{"formula": "Cd3 S2 Se2 Te2 Zn3", "sg": "Pm", "case": "1 + 1 superlattice", "xc": "PBE", "hole mass (harmonic mean over directions) [m_e]": 0.264}
{"formula": "Ge1 S2 Se2 Zn2", "sg": "P-42m", "case": "2 + 2 superlattice", "xc": "LDA", "hole mass (harmonic mean over directions) [m_e]": 0.344}
{"formula": "Hf1 S6 Se2 Sn2 Zr1", "sg": "P3m1", "case": "1 + 1 superlattice", "xc": "GLLB-SC", "hole mass (harmonic mean over directions) [m_e]": 0.380}
{"formula": "Ge1 Hf2 O8 Si1", "sg": "I-4", "xc": "PBEsol", "remark": "doubtful", "hole mass (harmonic mean over directions) [m_e]": 1.401}
{"formula": "Ge2 O8 Si1 Sn1", "sg": "P1", "case": "1 + 1 superlattice", "xc": "MS2", "hole mass (harmonic mean over directions) [m_e]": 3.402}
{"formula": "Cd2Mg2SeTe3", "sg": "Pmm2", "xc": "PBEsol", "hole mass (harmonic mean over directions) [m_e]": 0.281}
{"formula": "ordered CdS0.5Se0.5", "sg": "P6_3mc", "xc": "PBEsol", "hole mass (harmonic mean over directions) [m_e]": 0.212}
{"formula": "MgLaScO4", "sg": "I4mm", "case": "1 + 1 superlattice", "xc": "PBEsol", "remark": "doubtful", "hole mass (harmonic mean over directions) [m_e]": 3.419}